Computed values

An O atom (bonded to 3 In at 2.01 to 2.11 Å) in amorphous In-Ga-Zn oxide (In:Ga:Zn = 3:2:1) (defect-free, quenched sample 4) was studied in r²SCAN with semicore states (remark: such values missed their lab check; a learned potential made the glass), where its quadrupole coupling C_Q of ¹⁷O equals 4.45 MHz. An O atom (bonded to 3 In and 1 Zn; 3.51 Å from the defect) at an O vacancy (charge 0; the missing O was bonded to 3 In; nearest metals In at 1.7 Å, In at 2.1 Å, In at 3.4 Å, In at 3.6 Å and In at 3.8 Å) in amorphous ternary oxide containing indium and zinc in a mole ratio of 2 to 1 was studied in r2SCAN (remark: such values missed their lab check; a learned potential made the glass; it may ionize in a larger cell), where its quadrupole coupling C_Q of ¹⁷O equals 1.68 MHz and its field-gradient asymmetry η equals 0.47. Within r2SCAN, an O atom (bonded to 1 In and 3 Zn; 3.76 Å from the defect) at interstitial H (charge -1; as a hydroxyl; nearest metals Zn at 2.4 Å, Zn at 2.4 Å, Zn at 2.5 Å, Zn at 2.6 Å and Zn at 2.6 Å) in amorphous ternary oxide containing indium and zinc in a mole ratio of 1 to 5 (remark: such values missed their lab check; a learned potential made the glass; it may ionize in a larger cell; metals trap two of the electrons, and in HSE06 such forms are almost never as stable as charge +1; includes a lasting rearrangement of the glass) is found to have a quadrupole coupling C_Q of ¹⁷O of -2.94 MHz and a field-gradient asymmetry η of 0.61. An O atom (bonded to 2 In and 2 Zn; 3.78 Å from the defect) at interstitial H (charge -1; as a hydroxyl; nearest metals Zn at 2.5 Å, Zn at 2.5 Å, Zn at 2.7 Å, Ga at 2.8 Å and In at 3.1 Å) in In-Ga-Zn oxide (amorphous, 1:1:2 metal atomic ratio) was studied in HSE06 on r²SCAN geometries (remark: such values missed their lab check; a learned potential made the glass; it may ionize in a larger cell; metals trap two of the electrons, and in HSE06 such forms are almost never as stable as charge +1; includes a lasting rearrangement of the glass), where its quadrupole coupling C_Q of ¹⁷O equals -2.29 MHz. An O atom (bonded to 1 In and 2 Zn; 3.90 Å from the defect) at interstitial H (charge -1; as a hydroxyl; nearest metals Zn at 2.3 Å, Zn at 2.4 Å, In at 2.4 Å, Zn at 2.5 Å and Ga at 3.3 Å) in In-Ga-Zn oxide (amorphous, 2:1:2 metal atomic ratio) was studied in HSE06 on r²SCAN geometries (remark: such values missed their lab check; a learned potential made the glass; it may ionize in a larger cell; metals trap two of the electrons, and in HSE06 such forms are almost never as stable as charge +1), where its quadrupole coupling C_Q of ¹⁷O equals 6.17 MHz. Within HSE06 on r²SCAN geometries, an O atom (bonded to 2 Ga and 1 Zn; 3.73 Å from the defect) at interstitial H (charge -1; as a hydroxyl; nearest metals Ga at 2.4 Å, Zn at 2.5 Å, Zn at 3.1 Å, Ga at 3.1 Å and Zn at 3.2 Å) in amorphous ternary oxide containing gallium and zinc in a mole ratio of 2 to 1 (remark: such values missed their lab check; a learned potential made the glass; it may ionize in a larger cell; metals trap two of the electrons) is found to have a quadrupole coupling C_Q of ¹⁷O of 5.57 MHz. An O atom (bonded to 2 In and 2 Zn at 1.98 to 2.18 Å) in In-Ga-Zn oxide (amorphous, 3:1:1 metal atomic ratio) (defect-free, melt-quenched sample 8) was studied in r²SCAN with semicore states (remark: such values missed their lab check; a learned potential made the glass), where its quadrupole coupling C_Q of ¹⁷O equals 1.85 MHz. Within r²SCAN with semicore states, an O atom (bonded to 2 Ga and 1 Zn at 1.80 to 1.97 Å) in In-Ga-Zn oxide (amorphous, 1:2:1 metal atomic ratio) (defect-free, melt-quenched sample 8) (remark: such values missed their lab check; a learned potential made the glass) is found to have a quadrupole coupling C_Q of ¹⁷O of 5.56 MHz. An O atom (bonded to 2 In and 1 Ga; 3.59 Å from the defect) at interstitial H (charge +1; as a hydroxyl; nearest metals Ga at 2.4 Å, Ga at 2.5 Å, Ga at 2.5 Å, Ga at 2.6 Å and In at 3.2 Å) in amorphous ternary oxide containing indium and gallium in a mole ratio of 1 to 1 was studied in LAK on r²SCAN geometries (remark: such values missed their lab check; a learned potential made the glass), where its quadrupole coupling C_Q of ¹⁷O equals 3.14 MHz. Within HSE06 on r²SCAN geometries, an O atom (bonded to 3 Ga; 2.63 Å from the defect) at interstitial H (charge -1; as H on metal; nearest metals Ga at 1.6 Å, Ga at 2.3 Å, Ga at 3.0 Å, Ga at 3.1 Å and Ga at 3.2 Å) in Ga₂O₃ with an amorphous structure (remark: such values missed their lab check; a learned potential made the glass; usually not the lowest form at this charge) is found to have a quadrupole coupling C_Q of ¹⁷O of -3.56 MHz. Within r2SCAN, an O atom (bonded to 2 Ga and 1 Zn; 3.08 Å from the defect) at an O vacancy (charge +2; the missing O was bonded to 4 Zn; nearest metals Zn at 2.4 Å, Zn at 2.8 Å, Zn at 3.0 Å, Zn at 3.1 Å and Ga at 3.6 Å) in In-Ga-Zn oxide (amorphous, 1:3:6 metal atomic ratio) (remark: such values missed their lab check; a learned potential made the glass; includes a lasting rearrangement of the glass) is found to have a quadrupole coupling C_Q of ¹⁷O of 5.57 MHz and a field-gradient asymmetry η of 0.24. An O atom (bonded to 3 Ga; 3.56 Å from the defect) at interstitial H (charge -1; as H on metal; nearest metals Ga at 1.5 Å, Ga at 2.8 Å, Ga at 3.0 Å, Ga at 3.3 Å and In at 3.4 Å) in amorphous In-Ga oxide (In:Ga = 1:2) was studied in HSE06 on r²SCAN geometries (remark: such values missed their lab check; a learned potential made the glass; usually not the lowest form at this charge), where its quadrupole coupling C_Q of ¹⁷O equals 6.14 MHz. An O atom (bonded to 4 In; 2.73 Å from the defect) at interstitial H (charge -1; as H on metal; nearest metals In at 1.9 Å, In at 1.9 Å, In at 3.1 Å, In at 3.3 Å and Zn at 3.4 Å) in amorphous ternary oxide containing indium and zinc in a mole ratio of 5 to 1 was studied in r2SCAN (remark: such values missed their lab check; a learned potential made the glass; usually not the lowest form at this charge), where its quadrupole coupling C_Q of ¹⁷O equals 1.85 MHz and its field-gradient asymmetry η equals 0.89. Within r²SCAN with semicore states, an O atom (bonded to 4 In at 2.06 to 2.23 Å) in In-Ga-Zn oxide (amorphous, 4:1:1 metal atomic ratio) (defect-free, melt-quenched sample 6) (remark: such values missed their lab check; a learned potential made the glass) is found to have a quadrupole coupling C_Q of ¹⁷O of 2.20 MHz. Within LAK on r²SCAN geometries, an O atom (bonded to 1 Ga and 2 Zn; 3.37 Å from the defect) at an O vacancy holding one H (charge +1; as H on metal; the missing O was bonded to 1 Ga and 3 Zn; nearest metals Ga at 1.9 Å, Zn at 2.0 Å, Zn at 2.5 Å, Zn at 2.6 Å and Zn at 3.5 Å) in amorphous Ga-Zn oxide (Ga:Zn = 1:2) (remark: such values missed their lab check; a learned potential made the glass) is found to have a quadrupole coupling C_Q of ¹⁷O of 5.24 MHz. An O atom (bonded to 3 Ga; 3.09 Å from the defect) at interstitial H (charge +1; as a hydroxyl; nearest metals Ga at 2.3 Å, Ga at 2.4 Å, Ga at 2.7 Å, Ga at 2.9 Å and Ga at 3.0 Å) in amorphous ternary oxide containing gallium and zinc in a mole ratio of 5 to 1 was studied in r2SCAN (remark: such values missed their lab check; a learned potential made the glass), where its quadrupole coupling C_Q of ¹⁷O equals 6.15 MHz and its field-gradient asymmetry η equals 0.33.